First-principles data

Crystal & Symmetry & Case & Functional & Remark & Result \\
\hline
hafnium dioxide & Pca2$_1$ & C$_{\mathrm{O}}$–Sc$_{\mathrm{Hf}}$ complex, charge +3, at a 3-fold site of O, C1 symmetry, local vibrational mode: the 3rd highest of 3 & PBEsol at r²SCAN's lattice & its lab check passed, but had no case like this; may lie within the host's longitudinal optical band & ν$_{harm}$ 799 cm⁻¹ \\
wurtzite GaN & P63mc & Os on Ga's site, charge 0, spin 1/2, about Cs symmetry, nucleus: Ga with 4 N at 1.92 to 1.95 Å, 3.36 Å from the atom with the most spin, mean of 2 alike & r²SCAN on HSE06 geometries & - & nuclear quadrupole coupling constant (NQCC) of gallium-69 -3.78 MHz; Voronoi atomic spin population ρ 0.018 electrons \\
elemental silicon & - & Au$_{\mathrm{Si}}$–Ga$_{\mathrm{Si}}$ complex, charge 0, spin 1, about C3v symmetry, nucleus: Si with 4 Si at 2.35 to 2.36 Å, 5.94 Å from the atom with the most spin, mean of 6 alike & DD-PBE0 on HSE06 geometries & the ground state is unsure; the isotropic part lacks core polarization & A$_{iso}$(²⁹Si) -8.89 MHz; anisotropic ²⁹Si hyperfine constant b (A∥ = a + 2b) -2.19 MHz \\
reaction NiCpN* → NiN* + (Cp)* on Al-terminated Ni2Al3(10-11) & - & - & harmonic transition-state theory on r²SCAN+rVV10//rev-vdW-DF2 & the same calculation in rev-vdW-DF2 missed its lab check on barriers; the surface itself rearranges; only an estimate, as no saddle converged; further bonds break past the saddle & log10 of the rate constant of the forward reaction in s⁻¹ at 200 °C 2.4; log10 of the rate constant of the forward reaction in s⁻¹ at 300 °C 4.2; log10 of the rate constant of the forward reaction in s⁻¹ at 400 °C 5.5; log10 of the reverse rate coefficient in s⁻¹ per surface site at 300 °C, for unit coverages of the reacting species 12.2 \\
fifth transition state in the aqueous cleavage of the Si-N bond of Si(NH2)2(OH)-NHSiH3 (a cluster model of silicon nitride) by H3PO4 & - & 3 further explicit waters, etchant at 1 mol/L, associative path; at this point: Si-N breaks & ωB97M-V/SMD//B3LYP-D4 & - & Wiberg index of the scissile Si–N bond to the leaving group 0.05; IAO atomic charge at the Si centre 1.83 e; IAO atomic charge on the departing N atom -1.03 e \\
the aqueous cleavage of the Si-Ge bond of Si(GeH3)(OH)F-GeH3 (a cluster model of SiGe) by OH⁻ & - & 3 further explicit waters, etchant at 1 mol/L, associative path & ωB97M-V/C-PCM//B3LYP-D4 & this method missed its lab check; ωB97M-V's barriers for Ge and SiGe are far above those from measured etch rates & effective activation Gibbs energy at 25 °C (maximum rise above the lowest preceding minimum, reactants included) 41.1 kJ/mol; decadic logarithm of the Eyring–Polanyi rate per bond in s⁻¹ at 25 °C with etchant at 1 mol dm⁻³ 5.6 \\
amorphous multicomponent oxide with In, Ga and Zn cations in a mole ratio of 1:1:4 & - & Zn atom (bonded to 4 O at 1.93 to 2.08 Å), defect-free, melt-quenched sample 5 & r²SCAN with semicore states & such values missed their lab check; a learned potential made the glass & nuclear quadrupole coupling constant C_Q of ⁶⁷Zn -18.2 MHz \\
the gas-phase ion-pair formation e⁻ + RuH(iPr-amd)(CO)2 → RuH(CO)2⁻ + iPr-amd⁺ (rearranged) + e⁻ & - & iPr-amd: N,N'-diisopropylacetamidinato & PBE0-D3(BJ)//ωB97X-D3(BJ) & not checked against measurements & thermochemical onset at 0 K 8.09 eV \\
disilicon dinitride oxide & Cmc2$_1$ & cleavage along the (110) plane, sinoite-type, c < b < a setting, cleaved across a 1.47 Å interplanar gap, both faces N-terminated & r2SCAN & - & decohesion stress at 0.15 Å opening without atomic relaxation 28.6 GPa; decohesion stress at 0.3 Å opening without atomic relaxation 41.2 GPa; decohesion stress at 0.45 Å opening without atomic relaxation 44.9 GPa; decohesion stress at 0.6 Å opening without atomic relaxation 43.7 GPa; decohesion stress at 0.8 Å opening without atomic relaxation 38.4 GPa; decohesion stress at 1.05 Å opening without atomic relaxation 29.9 GPa \\
Ru(C2H5)Cp(CO)2* → Ru(CH3CH)Cp(CO)2* + H* on Ru(0001) with 7.5 co-adsorbed CO per nm² & - & A = 1.59 nm² & harmonic transition-state theory on RPBE//rev-vdW-DF2 & may be too fast, as any rise to the separated fragments isn't counted; the reactant is unbound in this method, so this means little & log10 of the rate constant of the forward reaction in s⁻¹ at 200 °C 8.4; log10 of the rate constant of the forward reaction in s⁻¹ at 300 °C 9.2; log10 of the rate constant of the forward reaction in s⁻¹ at 400 °C 9.7 \\
amorphous Ta2O5 with 4.7 OH per nm² & - & Cl atom (in Cl3Si; bonded to Si; one of 3 alike) of reacted SiCl4 (split into Cl3Si (on O) and Cl (with no bond to the surface)), coverage 0.79 per nm² & r²SCAN on r²SCAN+rVV10 geometries & one small patch, and a learned potential made the glass; the surface is metastable, as it has a lower form; other products may be lower & Bader atomic charge q(Cl) in the electronic ground state -0.74 e; Bader atomic charge q(Cl) in the core-hole final state, hole charge counted 0.03 e; Bader electrons gained by the adsorbate upon core-hole creation (overestimates the charge transfer) 0.10; initial-state ΔBE(Cl 2p3/2) range across like atoms (max − min) 0.21 eV \\
oxygen-vacancy–hydrogen complex near the interface of an amorphous HfO$_2$ film on amorphous SiO$_2$ & - & at a depth of 5.5 Å in amorphous HfO$_2$ from interface 1 & HSE06 & one site in one model; a lower structure may be missing; the passivant doesn't stay bonded at the defect; not checked against measurements & energy change on passivation, atoms exchanged with H$_2$ molecules, Fermi level at midgap of amorphous HfO$_2$ (negative if exothermic) -0.80 eV \\
boron nitride & F$\bar{4}$3m & Si$_{\mathrm{i}}$, in the lowest-energy configuration along its migration path & PBEsol & not checked against measurements & algebraically smallest eigenvalue of P$_{ij}$, the elastic dipole tensor, in the 0 charge state (positive if the crystal expands) 25.8 eV; intermediate eigenvalue of the elastic dipole tensor in charge state 0 (positive for lattice expansion) 37.9 eV; elastic dipole tensor, max. principal value (q = 0, > 0 for expansion) 64.4 eV \\
amorphous multicomponent oxide with In, Ga and Zn cations in a mole ratio of 3:2:1 & - & O atom (bonded to 3 In and 1 Ga; 2.51 Å from the defect) at an O vacancy holding one H (charge +1; as H on metal; the missing O was bonded to 2 In, 1 Ga and 1 Zn; nearest metals Ga at 1.8 Å, Zn at 2.1 Å, In at 2.2 Å, In at 2.5 Å and In at 3.4 Å) & r2SCAN & such values missed their lab check; a learned potential made the glass & ¹⁷O quadrupole coupling C_Q (eQV_zz/h) 2.66 MHz; η (EFG) 0.89 \\
gas-phase dissociative ionization e⁻ + SnH2(NMe2)2 → SnH2(NMe2)⁺ + NMe2 + 2 e⁻ & - & - & CCSD(T)//ωB97X-D3(BJ) & not checked against measurements & thermochemical onset at 0 K 9.15 eV \\
the aqueous cleavage of the Ge-Ge bond of GeH(GeH3)(OH)-GeH3 (a cluster model of germanium) by HF with H3O⁺ & - & 3 further explicit waters, etchant at 1 mol/L, its parts already together, an alternative to the lowest path found, direct path with no adduct & r²SCAN-D4/SMD//B3LYP-D4 & this method missed its lab check; the vibrations don't confirm a saddle; ωB97M-V's barriers for Ge and SiGe are far above those from measured etch rates & effective activation Gibbs energy at 25 °C (maximum rise above the lowest preceding minimum, reactants included) 153.3 kJ/mol \\
β-gallia & - & Li$_{\mathrm{Ga}}$–Ti$_{\mathrm{Ga}}$ complex, charge 0, spin 1/2, on the Ga site with 4 O at a mean 1.84 Å and the Ga site with 6 O at a mean 2.00 Å, about C1 symmetry, nucleus: O with 2 Ga at 1.89 to 2.01 Å and 1 Li at 1.95 Å, with the most spin & r²SCAN on HSE06 geometries & in a test radical the isotropic part was over 25% off the all-electron value & isotropic hyperfine interaction with the oxygen-17 nucleus -102 MHz; ¹⁷O dipolar hyperfine coupling T (A∥ = a$_{iso}$ + 2T) -116 MHz \\
diamond (carbon) & - & Ge$_{\mathrm{C}}$–C$_{\mathrm{i}}$ complex, ground-state configuration in each charge state & DD-r²SCAN & the spin is unsure & trap level E$_t$ − E$_v$ (1+/0) 0.93 eV; pressure coefficient of the energy separation from the VBM up to the (+1/0) level 1 meV/GPa; pressure coefficient of the depth of the (+1/0) charge transition level below the conduction band edge 5 meV/GPa \\
amorphous multicomponent oxide with In, Ga and Zn cations in a mole ratio of 1:3:6 & - & O atom (neighbours Ga at 1.80 Å (which has 4 O), Zn at 1.91 Å (4 O), Zn at 1.92 Å (5 O); 3.78 Å from the defect) at an O vacancy (charge 0; the missing O was bonded to 2 Ga and 1 Zn; nearest metals Ga at 1.0 Å, Ga at 2.0 Å, Zn at 2.4 Å, Zn at 3.1 Å and Zn at 3.6 Å) & r2SCAN & such values missed their lab check; a learned potential made the glass & ¹⁷O quadrupole coupling C_Q (eQV_zz/h) 4.90 MHz; η (EFG) 0.61 \\
non-crystalline La$_2$O$_3$ & - & reaction La-O + H2O → La-OH + H-O of one molecule with one La-O bond, representative La–O bond of 2.34 Å, attacked La 7-coordinated by O, leaving O bonded to 4 La at 96°, 102° and 102° to the bond, product state & r²SCAN+rVV10 & a learned potential made the glass; other bonds change too; the attacked bond doesn't fully break; the search may have missed a lower form & Bader charge on La at the site of attack 2.08 e; Bader charge on the leaving O atom -1.39 e; Bader charge on the O atom of the molecule -1.36 e; net atomic charge of the transferred H from Bader analysis 0.61 e \\
hafnium(IV) selenide & P$\bar{3}$m1 & cleavage along the (10$\bar{1}$0) plane, 1T, fracture plane between atomic planes 1.08 Å apart, Se termination on both cleaved faces & r²SCAN+rVV10 & not checked against measurements & ideal work of separation to form two surfaces relaxed with (1×1) periodicity 1.503 J/m^2; ideal work of separation W$_{sep}$ to create two unrelaxed surfaces 2.07 J/m^2; peak tensile stress in unrelaxed cleavage 13.8 GPa; critical opening δ$_c$ at peak cohesive stress 0.56 Å; rigid separation energy per cut bond 1.51 eV \\
MoOCl$_3$* → MoCl$_3$* + O* on Mo(110) precovered with 7.1 CH$_3$/nm² & - & A = 1.12 nm² & optB88-vdW//rev-vdW-DF2 & the same calculation in rev-vdW-DF2 missed its lab check on clean surfaces' barriers; the saddle has no imaginary mode on a rigid slab; the layer rearranges into a higher form than its reference, and a lower one may exist; further bonds break past the saddle & transition-state level on the energy profile, with the gas-phase reactant as zero -2.13 eV; ΔE$_{TS}$ relative to the clean surface (gas-phase reference for both) 2.62 eV \\
indium gallium oxide (amorphous, 1 In per 2 Ga) & - & Ga atom (bonded to 5 O; 3.36 Å from the defect) at an O vacancy (charge 0; the missing O was bonded to 1 In and 2 Ga; nearest metals Ga at 1.6 Å, In at 1.7 Å, Ga at 1.9 Å, Ga at 3.0 Å and Ga at 3.4 Å) & r2SCAN & not checked against measurements; a learned potential made the glass; with the core hole its sign may differ & Ga 1s binding energy shift in the initial-state approximation, relative to the Ga mean in the pristine film -0.30 eV; Ga 1s binding energy shift without final-state effects, relative to the same atom in the absence of the defect -0.14 eV \\
H diffusing along the Σ11 (113)[1$\bar{1}$0] STGB of fcc Ag & - & - & RPBE & the same calculation in r2SCAN missed its lab check & E$_m$ of interstitial H along [1$\bar{1}$0] 0.09 eV; E$_m$ of interstitial H along [33$\bar{2}$] 0.14 eV \\
monoclinic zirconium oxide & P2$_1$/c & Nb$_{\mathrm{Zr}}$, charge 0, spin 1/2, about C1 symmetry, nucleus: O with 1 Nb at 2.05 Å and 2 Zr at 2.05 to 2.17 Å, 2.05 Å from the atom with the most spin & DD-PBE0 on HSE06 geometries & - & isotropic hyperfine interaction with the oxygen-17 nucleus 2.43 MHz; ¹⁷O dipolar hyperfine coupling T (A∥ = a$_{iso}$ + 2T) -3.46 MHz; C$_Q$(¹⁷O) -1.35 MHz; Voronoi atomic spin population ρ 0.029 electrons \\
β-Si3N4(0001) with 6.0 NH2 and 6.0 NH per nm² & - & reaction N-H* + Sb(NMe2)3 → N-Sb(NMe2)2* + HNMe2 (first ligand exchange), 1.50 nm² cell & HSE06-D3(BJ)//r²SCAN+rVV10 & r2SCAN+rVV10 missed its lab check on barriers & E$_a$ (relative to the adsorbed state) 0.93 eV; E$_{TS}$ relative to separated reactants 0.12 eV; E$_b$,rev referenced to the adsorbed products 0.35 eV \\
an N vacancy with added 2 H near the interface of SiO2 on the polar faces of GaN & - & 1.3 Å into the GaN from interface 1, the Ga face, (0001), of GaN against SiO2 & HSE06 & one site in one model; the defect moves or rebonds away from this site; includes a wider rearrangement of the stack; an unsure charge correction; its depth differs with its charge; not checked against measurements & ΔE(passivation) with H$_2$ molecules as the source or sink of atoms, for ε$_F$ at midgap in GaN (negative values exothermic) 0.09 eV \\
gallium(III) arsenide & F$\bar{4}$3m & Mn substituting for Ga at the Ga-core Lomer edge dislocation, Burgers vector 1/2⟨110⟩, line along ⟨110⟩, glide plane (001), core structure: 5/7 ring, one defect per 16.0 Å of line & r2SCAN & this method missed its lab check in Si; may be much too strong, as the cell's other dislocations add to the shear; includes the potential of a charged line, which depends on the cell; the crystal between the cell's cores is strongly sheared & defect–dislocation binding energy at E$_F$ = E$_V$ + 0.24 eV, positive for attraction 0.40 eV; defect–dislocation binding energy at E$_F$ = E$_V$ + 0.37 eV, positive for attraction 0.27 eV \\
the first intermediate in the aqueous cleavage of the Mo-N bond of MoO2(OH)-NHMoO2OH (a cluster model of the oxidised surface of a nitride of Mo) by H3PO4 & - & 3 further explicit waters, etchant at 1 mol/L, a path on which the metal first binds the new group; at this point: with the bond whole and a new group other than water on the metal & B3LYP-D4/C-PCM & - & internuclear distance of the scissile Mo–N bond to the leaving group 2.204 Å \\
rutile stannic oxide & P4$_2$/mnm & Co$_{\mathrm{Sn}}$, spin-polarized, total moment 1 μB at charge state 0 and 2 μB at charge state -1, not the lowest-energy structure but a metastable one at charge state -1 & r2SCAN & a lower electronic state was found; such energies were too low in their lab check & vertical optical ionization energy, electron to the conduction band, initial charge state -1 1.13 eV; vertical luminescence energy for valence-band hole capture, initial defect charge -1 0.65 eV \\
gallium zinc oxide (amorphous, 1 Ga per 1 Zn) & - & O atom (neighbours Ga at 1.86 Å (which has 5 O), Ga at 1.88 Å (5 O), Zn at 1.94 Å (4 O), Zn at 2.45 Å (4 O); 2.51 Å from the defect) at interstitial H (charge -1; as H on metal; nearest metals Zn at 1.7 Å, Ga at 1.8 Å, Zn at 3.1 Å, Zn at 3.2 Å and Ga at 3.2 Å) & HSE06 on r²SCAN geometries & such values missed their lab check; a learned potential made the glass; usually not the lowest form at this charge; the sign means little, as η is near 1 & ¹⁷O quadrupole coupling C_Q (eQV_zz/h) -3.36 MHz; η (EFG) 0.96 \\
gaseous BO(OH) & - & name: hydroxooxoboron & binary-encounter-Bethe (BEB) theory on G0W0 levels//ωB97X-D3(BJ) & this method missed its lab check & maximum total electron ionization cross section σ$_{max}$ 4.93 Å² \\